Simulation summary

formula & symmetry & case & method & result \\
\hline
rhombohedral C1 N2 O1 Sr2 & R$\bar{3}$m & conduction electrons & r2SCAN+SOC & Seebeck coefficient at 300 K (doping 1e+18 per cm³) -584 μV/K; Seebeck coefficient at 300 K (doping 1e+19 per cm³) -387 μV/K; Seebeck coefficient at 300 K (doping 1e+20 per cm³) -200 μV/K; Seebeck coefficient at 300 K (doping 1e+21 per cm³) -67 μV/K \\
InRh5S8 & F-43m & - & PBEsol+U & static permittivity 17.1 \\
AgAsO4 & C2/c & - & r2SCAN & strongest infrared line 752 cm-1; strongest infrared line's intensity 1148 km/mol; total infrared intensity 4052 km/mol; highest polar longitudinal frequency 867 cm-1 \\
tetragonal SrS$_3$ (strontium trisulfide) & P$\bar{4}$2$_1$m & p-type carriers & r2SCAN+SOC & Seebeck coefficient at 300 K (doping 1e+18 per cm³) 700 μV/K; Seebeck coefficient at 300 K (doping 1e+19 per cm³) 502 μV/K; Seebeck coefficient at 300 K (doping 1e+20 per cm³) 307 μV/K; Seebeck coefficient at 300 K (doping 1e+21 per cm³) 140 μV/K \\